Calculations on Sr2Rh3PdSn4 (P-4m2) with DFT-r2SCAN yield an energy of formation of -0.68 eV per atom.
With r²SCAN+U, we obtain for Na2GaCrO4 (P2/m) an energy above hull of 10 meV/atom and a density of 4.71 g/cm³.
Calculations on La2Rh3AlSi4 (P-4m2) with DFT-r2SCAN yield a unscreened plasma energy of free electrons of 4.13 eV, a least unscreened plasma energy over polarisations of 2.43 eV, a lowest plasmon of 15.71 eV, a plasmonic quality −ε1/ε2 at 633 nm of 0.06, a sunlight absorbed by an opaque piece of 44 % and a daylight through a 10 nm film of 34 %.
With DFT-r2SCAN, we obtain for BaGa4 (I4/mmm) a bulk modulus of 54 GPa.
Calculations on Ca10(PO4)6Se (P-3) with DFT-HSE06 yield a computed least direct gap of 4.97 eV and a computed band gap with spin-orbit coupling of 4.88 eV.
With DFT-r2SCAN, we obtain for Mg2TiRh3 (P4/mmm) a wavelength (dip in reflectance) of 550 nm and a reflectance (dip in reflectance) of 48 %.
With DFT-r2SCAN, we obtain for Sr3Ir4Si4 (I-43m) a states at Fermi level with spin-orbit coupling of 0.45 per eV per atom.
Calculations on C6H9IO4 (P212121) with r²SCAN+rVV10 yield a mean Bader charge (C) of 0.47 e, a mean Bader charge (H) of 0.19 e, a mean Bader charge (O) of -1.13 e and a mean Bader charge (I) of 0.03 e.
With DFT-HSE06, we obtain for Na2VO2(PO4) (P21/c) a computed least direct gap of 5.04 eV and a computed band gap with spin-orbit coupling of 5.04 eV.
Calculations on Na2YPaTe4 (P2/m) with r²SCAN+rVV10 yield an electrons per atom (filled shells, Y 4d) of 1.9, an electrons per atom (filled shells, Pa 6d) of 2.5, an electrons per atom (filled shells, Pa 5f) of 1.9, a band centre from the Fermi level (filled shells, Pa 5f) of -0.83 eV, an electrons per atom (filled shells, Te 5s) of 1.7 and a band centre from the Fermi level (filled shells, Te 5s) of -11.75 eV.
Calculations on HfPdZn (Cmcm) with DFT-r2SCAN yield a states at the Fermi level of 0.46 per eV per atom.
With DFT-r2SCAN, we obtain for MnAlGe (Pnma) a shear modulus of 70.6 GPa, a Young's modulus of 159 GPa, a Poisson ratio of 0.13, a density of 5.91 g/cm³, a hydrostatic bulk modulus of 70.7 GPa and a universal anisotropy index of 0.35. In experiments on MnAlGe (tetragonal, P4/nmm), the density is 5.65 g/cm³.